aluminium (Al) in Fm-3m, interstitial oxygen paired with off-centre substitutional sulfur on the aluminum site, 108-site cell, pair separation 4.99 Å, no common host neighbours, O with 4 and S with 5 Al neighbours by r2SCAN meta-GGA → displacement of S from the ideal lattice site 0.67 Å